Computed values

[DFT-PBEsol] CdMg₄O₅(010) slab (#71), 4.4 Å slab: specific surface energy = 0.82 J/m²
[PET-OMAD-S (machine-learned potential)] TiSiC₂(101̄0) slab (#186), 8.3 Å slab: specific surface energy = 1.73 J/m²
[DFT (LDA)] HfCaO₂F₂(112̄0) slab (#160), 5.5 Å slab: specific surface energy = 1.00 J/m²
[MACE-MPA-0 (machine-learned potential)] Pb₂K₂Si₂O₇(101̄0) slab (#147), 14.9 Å slab: specific surface energy = 0.40 J/m²
[DFT-r2SCAN] CdHgSTe (R3m), (11-20) surface, 6.7 Å film: specific surface energy = 0.22 J/m²
[PBE+D3] Sn₄CuAu₃(100) slab (#12), 10.8 Å slab (remark: doubtful: it includes the strain energy of another functional's geometry): specific surface energy = 1.20 J/m²
[DFT-PBE] AlGa₂P₂As(112̄0) slab (#156), 7.9 Å slab: specific surface energy = 0.70 J/m²
[PBE+D3(BJ)] Bi₂O₂S(100) slab (#139), 7.6 Å slab (remark: doubtful: it includes the strain energy of another functional's geometry): specific surface energy = 0.77 J/m²
[MACE-MPA-0 (machine-learned potential)] β-ZrSi(010) slab, 14.9 Å slab: specific surface energy = 1.87 J/m²
[DFT-PBEsol] NiPdGeSi(100) slab (#31), 6.9 Å slab: specific surface energy = 1.63 J/m²
[DFT-PBEsol] TiZrSi₄(010) slab (#59), 7.2 Å slab (remark: doubtful: it includes the strain energy of another functional's geometry): specific surface energy = 1.83 J/m²
[PET-OMat-S (machine-learned potential)] NiCo(101̄0) slab (#166), 3.5 Å slab: specific surface energy = 2.43 J/m²
[PET-OMAD-S (machine-learned potential)] CuAl(112̄0) slab (#166), 4.1 Å slab: specific surface energy = 1.49 J/m²
[SevenNet-0 (machine-learned potential)] FeCoNi (Imm2), (010) surface, 5.3 Å film: specific surface energy = 2.23 J/m²
[DFT-PBEsol] PbSn2SSe2 (P-3m1), (10-10) surface, 3.6 Å film: specific surface energy = 0.51 J/m²
[DFT-r2SCAN] ZrSi₂(110) slab (#70), 4.4 Å slab: specific surface energy = 1.73 J/m²